First-principles data

HSE06+rVV10 on r2SCAN+rVV10 geometries predicts that one Ga atom on free-standing monolayer h-BN with a four-atom hole (one B and its three neighbours) (remark: not checked against measurements; the top is a crossing of two electronic states) has an Eb for penetration through the sheet, from the landing site of 2.57 eV.
HSE06+rVV10 on r2SCAN+rVV10 geometries predicts that Pb (single atom) / free-standing 1L h-BN with one V_B (remark: not checked against measurements; leaving the opening costs more) has an Eb for penetration through the sheet, from the landing site of 4.47 eV.
HSE06+rVV10 on r2SCAN+rVV10 geometries gives one Ti atom adsorbed on 4% biaxially tensile-strained free-standing monolayer h-BN with a single B vacancy (remark: not checked against measurements; leaving the opening costs more) an Eb for penetration through the sheet, from the landing site of 0.49 eV.
RPBE on r2SCAN+rVV10 geometries predicts that one Nb atom on substrate-free graphene with a V6 hole (one C6 ring removed) and one H attached to each of its 6 rim atoms (remark: not checked against measurements; the highest hop lies on one face, not in the crossing; assumes that the spin changes freely) has an Eb for penetration through the sheet, from the landing site of 1.04 eV.
rev-vdW-DF2 on r2SCAN+rVV10 geometries gives a single Ca atom on free-standing graphene with an O-doped divacancy (4 rim C atoms replaced by O) (remark: not checked against measurements) an Eb for penetration through the sheet, from the landing site of 1.66 eV.
HSE06+rVV10 on r2SCAN+rVV10 geometries predicts that one Zn atom on free-standing graphene with a divacancy whose 4 rim atoms each carry one H (remark: not checked against measurements) has an Eb for penetration through the sheet, from the landing site of 2.76 eV.
RPBE on r2SCAN+rVV10 geometries gives pristine monolayer hexagonal BN (h-BN), free-standing, with a single palladium atom on it (remark: not checked against measurements) an Eb for penetration through the sheet, from the landing site of 6.47 eV.
rev-vdW-DF2 gives one Sc atom on free-standing monolayer 1H-NbS2 with two S vacancies, one in each face and as close as they can be (remark: not checked against measurements; a trap on the path costs more to leave) an Eb for penetration through the sheet, from the landing site of 1.79 eV.
RPBE on r2SCAN+rVV10 geometries predicts that one Mo atom on free-standing monolayer h-BN with a four-atom hole (one N and its three neighbours) whose 6 rim atoms each carry one H (remark: not checked against measurements; assumes that the spin changes freely) has an Eb for penetration through the sheet, from the landing site of 1.68 eV.
r2SCAN+rVV10 predicts that one V atom on a free-standing pristine WSe₂ monolayer with the trigonal prismatic 1H structure (remark: not checked against measurements; the top is a crossing of two electronic states; a trap on the path costs more to leave; assumes that the spin changes freely) has an Eb for penetration through the sheet, from the landing site of 1.41 eV.
r2SCAN+rVV10 predicts that single Hf atom on freestanding 1H-MoSe₂ monolayer with an Se divacancy formed by removing the top and bottom Se atoms of one column (remark: not checked against measurements; leaving the opening costs more) has an Eb for penetration through the sheet, from the landing site of 2.19 eV.
RPBE on r2SCAN+rVV10 geometries gives one Mn atom on free-standing monolayer 1H-WSe2 with two Se vacancies, one in each face and as close as they can be (remark: not checked against measurements; assumes that the spin changes freely) an Eb for penetration through the sheet, from the landing site of 2.48 eV.